Simulation summary

Q: What does r2SCAN+D4 give for a free-standing 2D crystal of Ga2TeSe [R3m] (1 layer) (remark: doubtful)?
A: The electron affinity (EA) is 3.61 eV.

Task: estimate the PBEsol result for AlGaSb2 [P-4m2].
Answer: cell volume per atom 29.0 Å³/atom

Task: estimate the WC result for K3RbPd6Te8 [C2] (remark: doubtful: it includes the strain energy of another functional's geometry).
Answer: E_form -0.57 eV/atom

Q: What does r²SCAN give for In2AlSb3 [I-4m2]?
A: The a-axis length is 4.553 Å, the unit-cell parameter c is 19.23 Å, the mass density is 5.183 g/cm^3, the nearest-neighbor distance averaged over all atoms is 2.763 Å and the minimum nearest-neighbour distance is 2.706 Å.

Task: estimate the r²SCAN result for substitutional tin on the chromium site (Sn_{Cr}) (site 1 of 3) in rhombohedral Cr2Se3 (25% Sn).
Answer: density of states within about 0.4 eV of the Fermi energy 0.241 states/eV per atom, spin polarization near EF 28.72 %, total spin moment per cell 8.931 μ_B and highest spin magnetic moment among all atomic sites 3.259 μ_B

Q: What does PBEsol give for a neutral Al vacancy (site 1 of 2) in GaAl2N3 [P3m1] (24-atom cell) (remark: doubtful: the moment doesn't fit the electron count, so bands are partly filled on this k-mesh)?
A: The total spin moment per cell is 1.85 μ_B and the highest spin magnetic moment among all atomic sites is 0.413 μ_B.

Q: What does AM05 give for a sheet of GeSb2Se4 [R3m] (1 layer) (remark: doubtful)?
A: The electron affinity (EA) is 4.73 eV.

Q: What does r²SCAN give for MgZn3Sn2O8 [Pm] (remark: doubtful: it includes the strain energy of another functional's geometry)?
A: The energy of mixing ΔE_mix (reference states: Mg2SnO4 and Zn2SnO4, both in space group Pbam) is 7.699 meV atom⁻¹.

Q: What does PBE give for a neutral Mg vacancy (next to 3 S and 1 Se) in Mg2SSe [R3m] (32-atom cell)?
A: The total spin moment per cell is 2 μ_B and the highest spin magnetic moment among all atomic sites is 0.367 μ_B.

Q: What does PW91 give for FeCo [Pm-3m]?
A: The magnetic moment per atom is 2.22 Bohr magnetons per atom.
Measurements on it find a saturation moment per atom of 2.4 μB (nearly complete atomic order).

Task: estimate the optB88-vdW result for AlB2-type MoB2.
Answer: density of states within about 0.4 eV of the Fermi energy 0.514 states/eV per atom

Q: What does PBEsol give for substitutional zinc on the aluminum site (Zn_{Al}) in InAlP2 [P3m1] (11.1% Zn)?
A: The a-axis length is 3.986 Å, the unit-cell parameter c is 6.588 Å, the mean dopant–neighbour distance over the 4 closest atoms is 2.384 Å and the volume change per atom is -0.446 %.

Q: What does rVV10 give for NiGaS2Br2 [Pmm2]?
A: The cell volume per atom is 22.0 Å³/atom.

Task: estimate the LDA result for substitutional carbon on the nitrogen site (C_{N}) (site 7 of 8) in GeSi5N8 [Pm] (12.5% C).
Answer: total spin moment per cell 0.981 μ_B and highest spin magnetic moment among all atomic sites 0.215 μ_B

Q: What does HSEsol give for an Al2PAs(11-20) slab [R3m] (7.9 Å film)?
A: The IP is 6.04 eV.

Task: estimate the PBE result for a free-standing 2D crystal of Al3Se2S.
Answer: E_form -0.77 eV/atom

Task: estimate the PBEsol+D3(BJ) result for AgAlTe2 [R-3m].
Answer: density of states within about 0.4 eV of the Fermi energy 0.322 states/eV per atom

Task: estimate the PBEsol result for RuCuAl4 [I422].
Answer: cell volume per atom 15.1 Å³/atom

Task: estimate the PBE result for a zinc-blende SiGe(110) slab [F-43m] (9.8 Å film, hydrogen-capped) (remark: doubtful: it includes the strain energy of another functional's geometry).
Answer: excess energy per unit surface area vs. the bulk and free H2 molecules 0.240 J m⁻²

Task: estimate the r²SCAN result for Cd2SnS2Se [I4mm] (remark: doubtful).
Answer: density of states within about 0.4 eV of the Fermi energy 0.113 states/eV per atom

Task: estimate the PBE result for MgSnN2 [P-6m2].
Answer: density of states within about 0.4 eV of the Fermi energy 0.078 states/eV per atom

Task: estimate the PBE+D3(BJ) result for a neutral N vacancy (site 2 of 2) in Ge4N4OS [Cm] (30-atom cell).
Answer: total spin moment per cell 1 μ_B and highest spin magnetic moment among all atomic sites 0.331 μ_B

Q: What does HSE06@PBE give for cinnabar-type HgSe [P3121]?
A: The theoretical width of the largest electronic gap close to EF is 1.105 eV and the theoretical energy of the lowest unoccupied state relative to the highest occupied state is 1.105 eV.
In experiments on HgSe (F-43m), the band gap is 0.0 eV (zero-gap material).

Task: estimate the r²SCAN result for a neutral vacancy on the indium sublattice (V_{In}) (site 2 of 2) in Sc4In3N7 [C2/m] (28-atom cell, from the pure elements).
Answer: formation energy 5.21 eV

Q: What does rVV10 give for WMoS2Te2 [Cm]?
A: The electron effective mass m* is 0.55 m_0.

Task: estimate the rev-vdW-DF2 result for a sheet of ZrSSe [P-3m1] (4 layers).
Answer: electron affinity (EA) 5.47 eV

Q: What does PBE give for substitutional germanium on the gallium site (Ge_{Ga}) (next to 2 As and 2 P) in Ga4P3As [Amm2] (1 in 16) (remark: doubtful: it includes the strain energy of another functional's geometry)?
A: The substitution energy E_sub is 1.44 eV.

Q: What does PBE+D3(BJ) give for a free-standing 2D crystal of VTaTe4 [P2/m] (1 layer)?
A: The cleaving energy is 0.61 J m⁻².

Q: What does LDA give for CsRb [Pm-3m]?
A: The cell volume per atom is 72.1 Å³/atom.

Task: estimate the PBEsol result for the (11-20) surface of In4GaP3Sb2 [R3m] (6.4 Å film).
Answer: nearest-neighbor distance averaged over all atoms 2.550 Å, film thickness (nucleus to nucleus) 5.241 Å and minimum nearest-neighbour distance 2.373 Å

Q: What does PBE+D3(BJ) give for a sheet of V2O2ClBr [Pmm2] (1 layer) (remark: doubtful)?
A: The work function φ is 4.91 eV.

Q: What does PBEsol give for the (110) surface of FeCoO2 [P4/mmm] (4.2 Å film) (remark: not the ground state)?
A: The magnetic moment per atom is 1.74 Bohr magnetons per atom.